At the HSE06 on r2SCAN+rVV10 geometries level, La/Mo co-substituted Pca2₁ ZrO₂ (La on 12.5% of cation sites, Mo on 6.25% of cation sites) (zero pressure, single Zr₂₆La₄Mo₂O₆₄ SQS realization, uniform (no nucleation or domain walls) switching through the tetragonal phase) (remark: not checked against measurements; the path passes a structure below both polar states; probably an upper bound; the tetragonal structure is distorted) shows an energy barrier to polarisation reversal, ΔEb of 0.9 meV per formula unit.
According to r²SCAN, polar orthorhombic (Pca21) Hf0.5Zr0.5O2 with Er on 6.25% of the cation sites and compensating vacancies on 1.56% of the O sites ((001) film at 0% biaxial strain, one quasi-random Hf15Zr15Er2O63 cell, lowest unconstrained path found for polarization reversal in 32 formula units) (remark: not checked against measurements; the path passes a structure below both polar states) has an energy barrier to polarisation reversal, ΔEb of 33.2 meV per formula unit.
According to PBEsol, Al/W co-substituted Pca2₁ HfO₂ (Al on 12.5% of cation sites, W on 6.25% of cation sites) (zero stress, one Hf₂₆Al₄W₂O₆₄ SQS supercell, coherent switching, oxygen moving across the cation planes, Pbcm pathway) (remark: not checked against measurements) has an energy barrier to polarisation reversal, ΔEb of 166.0 meV per formula unit, an E_reversed − E_initial (dopants fixed in place) of -0.2 meV per formula unit and a ½ΔP on switching, c-axis component of 80.6 μC cm⁻².
At the LDA level, Sn-doped polar orthorhombic ZrO₂ (Pca2₁) with Sn on 6.25% of cation sites ((001) film, equibiaxial strain 0%, one SQS realization (Zr₃₀Sn₂O₆₄), lowest unconstrained path found for polarization switching in 32 f.u.) (remark: not checked against measurements) shows an energy barrier to polarisation reversal, ΔEb of 34.1 meV per formula unit.
At the LDA level, HfO₂:La (Pca2₁, 12.5% cation-site substitution, 3.12% of O sites vacant for charge balance) ((111) layer under equibiaxial strain of 0%, one Hf₂₈La₄O₆₂ special quasi-random cell, domain-wall-free switching through Pbcm with oxygen displaced across the cation layers) (remark: not checked against measurements; includes an atom's hop to another site) shows an energy barrier to polarisation reversal, ΔEb of 189.2 meV per formula unit, an E_reversed − E_initial (dopants fixed in place) of 55.6 meV per formula unit and a ½ΔP on switching, c-axis component of 75.0 μC cm⁻².
According to LDA, Hf₀.₅Zr₀.₅O₂:Ca (Pca2₁, 6.25% cation-site substitution, 3.12% of O sites vacant for charge balance) (Hf₁₅Zr₁₅Ca₂O₆₂ SQS (one configuration), (001) film strained biaxially by 0%, collective polarization reversal with role reversal of polar and spacer layers) (remark: not checked against measurements) has an energy barrier to polarisation reversal, ΔEb of 54.9 meV per formula unit, an E_reversed − E_initial (dopants fixed in place) of 46.9 meV per formula unit and a ½ΔP on switching, c-axis component of 47.0 μC cm⁻².
According to r2SCAN+rVV10, HfO₂:Sc (Pca2₁, 6.25% cation-site substitution, 1.56% of O sites vacant for charge balance) ((111) film, equibiaxial strain -3%, one SQS realization (Hf₃₀Sc₂O₆₃), lowest unconstrained path found for polarization switching in 32 f.u.) (remark: not checked against measurements; the path passes a structure below both polar states) has an energy barrier to polarisation reversal, ΔEb of 24.0 meV per formula unit.
According to HSE06 on r2SCAN+rVV10 geometries, Zn-Ti co-doped wurtzite AlN with 16.7% Zn and 16.7% Ti on the cation sites ((0001) thin film, in-plane biaxial strain +1%, one Al₃₂Zn₈Ti₈N₄₈ quasirandom supercell, homogeneous ferroelectric switching along the path through the planar h-BN-like configuration) (remark: not checked against measurements) has an energy barrier to polarisation reversal, ΔEb of 265.8 meV per formula unit.
At the r²SCAN level, Ca/Nb co-substituted Pca2₁ HfO₂ (Ca on 3.12% of cation sites, Nb on 6.25% of cation sites) (fully relaxed at zero stress, one Hf₂₉Nb₂CaO₆₄ special quasirandom structure, uniform switching path that exchanges the polar and spacer layers) (remark: not checked against measurements; another path to the same state is lower) shows an energy barrier to polarisation reversal, ΔEb of 55.6 meV per formula unit.
At the r2SCAN+rVV10 level, Hf₀.₅Zr₀.₅O₂:Ba (Pca2₁, 3.12% cation-site substitution, 1.56% of O sites vacant for charge balance) ((001) layer under equibiaxial strain of +3%, one Zr₁₆Hf₁₅BaO₆₃ special quasi-random cell, domain-wall-free switching through Pbcm with oxygen displaced across the cation layers) (remark: not checked against measurements) shows an energy barrier to polarisation reversal, ΔEb of 156.7 meV per formula unit, an E_reversed − E_initial (dopants fixed in place) of 1.4 meV per formula unit and a ½ΔP on switching, c-axis component of 71.5 μC cm⁻².
According to HSE06 on r2SCAN+rVV10 geometries, Sc/W co-substituted Pca2₁ HfO₂ (Sc on 12.5% of cation sites, W on 6.25% of cation sites) (zero stress, one Hf₂₆Sc₄W₂O₆₄ SQS supercell, best unconstrained minimum-energy path found for switching 32 f.u.) (remark: not checked against measurements) has an energy barrier to polarisation reversal, ΔEb of 29.2 meV per formula unit.
According to LDA, HfO₂:Be (Pca2₁, 3.12% cation-site substitution, 1.56% of O sites vacant for charge balance) ((111)-oriented film at -2% epitaxial strain, biaxial, one Hf₃₁BeO₆₃ special quasirandom structure, uniform switching through the t-phase) (remark: not checked against measurements; the tetragonal structure is distorted) has an energy barrier to polarisation reversal, ΔEb of 48.7 meV per formula unit, an E_reversed − E_initial (dopants fixed in place) of -2.6 meV per formula unit and a ½ΔP on switching, c-axis component of 56.6 μC cm⁻².
According to r²SCAN, Y,Cl-codoped polar orthorhombic ZrO₂ (Pca2₁) with Y on 3.12% of cation sites and Cl on 1.56% of anion sites (fully relaxed at zero stress, one Zr₃₁YO₆₃Cl special quasirandom structure, uniform switching path that exchanges the polar and spacer layers) (remark: not checked against measurements; another path to the same state is lower) has an energy barrier to polarisation reversal, ΔEb of 68.8 meV per formula unit.